{"compound": "the gas-phase reaction CrCl4 → CrCl3 + Cl", "method": "ωB97M-V//PBE0-D3(BJ)", "bond dissociation enthalpy, ΔH_298 [kJ mol⁻¹]": 221.8, "ΔG (298 K, 1 bar) [kJ mol⁻¹]": 178, "ΔG (500 K, 1 bar) [kJ mol⁻¹]": 149, "ΔG (700 K, 1 bar) [kJ mol⁻¹]": 121}